Within HSE06 ΔSCF on r2SCAN+rVV10 geometries, a C atom (in C3H9Si; bonded to 3 H and Si; C-Si 1.90 Å) of the adsorbed product of the step SiMe3Cl → SiMe3* + Cl* on bare α-Al2O3(0001) (coverage 0.73 per nm²) (remark: not checked against measurements; the product may have lower forms) is found to have a core-level C 1s binding-energy shift (relative to C bonded to 3 H and Si in gaseous SiMe3Cl) of -0.64 eV.

A C atom (in C16H41HfN4; bonded to 3 H and C; C-C 1.52 Å) of reacted Hf(NEt2)4 (turned into C16H41HfN4 (with H from the slab, on O)) on a-SiO2 functionalized with OH at 4.1 groups/nm² (coverage 0.34 × 10¹⁴ cm⁻²) was studied in PBEsol ΔSCF on r2SCAN+rVV10 geometries (remark: not checked against measurements; one small patch, and a learned potential made the glass; the surface is metastable, as it has a lower form; other products may be lower), where its core-level C 1s binding-energy shift (relative to C bonded to 3 H and C in gaseous Hf(NEt2)4) equals -0.80 eV.

Within HSE06 ΔSCF on r2SCAN+rVV10 geometries, a C atom (in C10H24MoN3; bonded to N and 3 C; C-N 1.49 Å, C-C 1.53 to 1.54 Å) of the adsorbed product of the step O-H* + Mo(NtBu)2(NMe2)2 → O-Mo(NtBu)2(NMe2)* + HNMe2 on HfO2(-111) (monoclinic, hydroxylated, 2.3 terminal OH nm⁻² + 2.3 bridging OH nm⁻²) (coverage 0.76 × 10¹⁴ cm⁻²) (remark: not checked against measurements; the product may have lower forms) is found to have a core-level C 1s binding-energy shift (relative to C bonded to N and 3 C in gaseous Mo(NtBu)2(NMe2)2) of -0.34 eV.

Within HSE06 ΔSCF, an added C atom (bonded to 1 O at 1.20 Å, 1 C at 1.53 Å and 1 Si at 1.92 Å; 0.8 Å into the amorphous SiO2 from the interface) at interstitial C (charge 0; 0.8 Å into the amorphous SiO2 from the interface) in a stack of 4H-SiC(11-20)/SiO2 interface structure (remark: atoms' shifts narrowly missed their lab check; one small model of the interface; atoms move off their sites; includes this model's interface dipole) is found to have a core-level C 1s binding-energy shift (relative to the mean line inside the 4H-SiC without the defect) of 3.27 eV.

Within HSE06 ΔSCF on r2SCAN+rVV10 geometries, a C atom (in C2H5S; bonded to 3 H and C) of reacted EtSH (split into C2H5S (on N and Si) and H (on Si)) on adsorbate-free β-Si3N4(0001) (coverage 0.67 × 10¹⁴ cm⁻²) (remark: not checked against measurements; the surface is metastable, as it has a lower form; other products may be lower) is found to have a core-level C 1s binding-energy shift (relative to C bonded to 3 H and C in gaseous EtSH) of -0.12 eV.

Within RPBE ΔSCF on r2SCAN+rVV10 geometries, a C atom (bonded to 3 H and Si, and to Ta of the surface) of intact adsorbed SiMe2(NMe2)2 on clean c-TaN(100) with a distorted structure (coverage 0.65 × 10¹⁴ cm⁻²) (remark: not checked against measurements; the thin slab distorts; the surface is metastable, as it has a lower form; partly dissociated, with a bond stretched by over 18%; the slab is probably too thin, so it may be 0.4 eV off) is found to have a core-level C 1s binding-energy shift (relative to C bonded to 3 H and Si in gaseous SiMe2(NMe2)2, after adding the adsorbate-free surface's work function) of -1.09 eV.

Within r2SCAN ΔSCF on r2SCAN+rVV10 geometries, a C atom (bonded to O and Co; one of 2 alike) of intact adsorbed Co(CO)3(NO) on bare Si(100) in the p(2×2) buckled-dimer reconstruction (coverage 0.85 × 10¹⁴ cm⁻²) (remark: not checked against measurements; less sure, as electrons probably drifted into a level that the hole pulls down) is found to have a core-level C 1s binding-energy shift (relative to C bonded to O and Co in gaseous Co(CO)3(NO)) of -2.27 eV and a final-state (screening) part of the C 1s shift (relative to C bonded to O and Co in gaseous Co(CO)3(NO)) of -2.37 eV.

Within RPBE ΔSCF on r2SCAN+rVV10 geometries, a C atom (in C8H10O2Ru; bonded to O and Ru; one of 2 alike) of the adsorbed product of the step Ru(dmbd)(CO)3 → Ru(dmbd)(CO)2* + CO* (dmbd = 2,3-dimethylbutadiene) on clean Al(111) (coverage 0.91 × 10¹⁴ cm⁻²) (remark: not checked against measurements; the product may have lower forms) is found to have a core-level C 1s binding-energy shift (relative to C bonded to O and Ru in gaseous Ru(dmbd)(CO)3, after adding the adsorbate-free surface's work function) of -2.30 eV.

A C atom (in C5H7O2; bonded to 3 H and C; one of 2 alike) of reacted acetylacetone (enol) (split into C5H7O2 (on Zr) and H (on O)) on clean monoclinic ZrO2(-111) surface (coverage 0.75 × 10¹⁴ cm⁻²) was studied in PBEsol ΔSCF on r2SCAN+rVV10 geometries (remark: not checked against measurements; other products may be lower), where its core-level C 1s binding-energy shift (relative to C bonded to 3 H and C in gaseous Hacac, 1.50 Å from its heavy neighbour) equals -0.78 eV.

Within PBEsol ΔSCF on r2SCAN+rVV10 geometries, a C atom (bonded to H, 2 C and Ru, and to 2 Ru of the surface) of intact adsorbed (benzene)(1,3-cyclohexadiene)ruthenium on bare Ru(0001) (coverage 0.99 per nm²) (remark: not checked against measurements; partly dissociated, with a bond stretched by over 18%; at best metastable, as a reacted form is lower) is found to have a core-level C 1s binding-energy shift (relative to C bonded to H, 2 C and Ru in gaseous Ru(C6H6)(chd), 1.42, 1.43 and 2.13 Å from its heavy neighbours, after adding the adsorbate-free surface's work function) of 0.15 eV.

A C atom (in C2H5; bonded to 3 H and C) of reacted AlEt3 (split into C4H10Al (on Ni) and C2H5 (on Si)) on bare NiSi (010) substrate (Pnma axes, b < a, c) (coverage 0.89 × 10¹⁴ cm⁻²) was studied in RPBE ΔSCF on r2SCAN+rVV10 geometries (remark: not checked against measurements; the thin slab distorts; the surface is metastable, as it has a lower form; other products may be lower), where its core-level C 1s binding-energy shift (relative to C bonded to 3 H and C in gaseous AlEt3, after adding the adsorbate-free surface's work function) equals -1.34 eV.

Within r2SCAN ΔSCF on r2SCAN+rVV10 geometries, a C atom (bonded to 3 H and N; one of 2 alike) of intact adsorbed Me2NNH2 on bare Cu(111) (coverage 1.14 per nm²) (remark: not checked against measurements; the hole is probably overscreened in this small cell) is found to have a core-level C 1s binding-energy shift (relative to C bonded to 3 H and N in gaseous Me2NNH2, after adding the adsorbate-free surface's work function) of -0.24 eV and a final-state (screening) part of the C 1s shift (relative to C bonded to 3 H and N in gaseous Me2NNH2, after adding the adsorbate-free surface's work function) of -2.23 eV.

A C atom (in C2H5S; bonded to 2 H, C and S) of the adsorbed product of the step OH* + EtSH → SEt* + H2O on OH-terminated β-Ga2O3(010) with 5.8 terminal and 5.8 bridging hydroxyls per nm² (coverage 0.73 × 10¹⁴ cm⁻²) was studied in HSE06 ΔSCF on r2SCAN+rVV10 geometries (remark: not checked against measurements; the product may have lower forms), where its core-level C 1s binding-energy shift (relative to C bonded to 2 H, C and S in gaseous EtSH) equals -1.32 eV.

A H interstitial (H_i) in 4H-silicon carbide (4H polytype, charge +1, atom: C with 1 H at 1.11 Å and 4 Si at 1.94 to 2.01 Å, 1.1 Å from the defect) was studied in HSE06 ΔSCF on r2SCAN geometries (remark: such values missed their lab check; it made C-H's shift too negative), where its core-level C 1s binding-energy shift (relative to the same site in the perfect crystal) equals 1.61 eV and its core-level C 1s binding-energy shift (relative to the mean over C's sites in the perfect crystal) equals 1.59 eV.

Within RPBE ΔSCF on r2SCAN+rVV10 geometries, a C atom (in C6H19N2Si, which has no bond to the surface; bonded to 3 H and N; C-N 1.46 Å) of reacted SiMe2(NMe2)2 (turned into C6H19N2Si (with H from the slab, with no bond to the surface)) on TiN(111) slab capped by a complete O plane in place of the next N plane, with one O–H bond per three capping O atoms (coverage 1.08 × 10¹⁴ cm⁻²) (remark: not checked against measurements; an idealized termination; other products may be lower; the hole is probably overscreened in this small cell; a charge-transfer final state, so the main line may lie higher) is found to have a core-level C 1s binding-energy shift (relative to C bonded to 3 H and N in gaseous SiMe2(NMe2)2, after adding the adsorbate-free surface's work function) of -0.57 eV.

A C atom (in C2H6GaO; bonded to 2 H, C and Ga) of the adsorbed product of the step O-GaEt2* + H2O → O-GaEt(OH)* + C2H6 (earlier: GaEt3 binds at O-H and loses Et as C2H6) on a-InGaZnO4 functionalized with OH at 6.9 groups/nm² (coverage 0.86 × 10¹⁴ cm⁻²) was studied in PBEsol ΔSCF on r2SCAN+rVV10 geometries (remark: not checked against measurements; one small patch, and a learned potential made the glass; the surface is metastable, as it has a lower form; the product may have lower forms), where its core-level C 1s binding-energy shift (relative to C bonded to 2 H, C and Ga in gaseous GaEt3) equals -0.10 eV.